DFT-r2SCAN predicts that ZnCoZr (#74) has a maximum on-site magnetic moment of 1.67 μB, a volume magnetization μ$_{0M}$ of 0.22 T, an unsigned degree of spin polarisation at E$_{F}$ of 4 % and an E(lowest non-FM order) − E(FM) of 45 meV per magnetic atom. G0W0 with spin-orbit coupling gives Al$_{2}$CdGeN$_{4}$ (#31) a theoretical band-gap energy of 3.69 eV.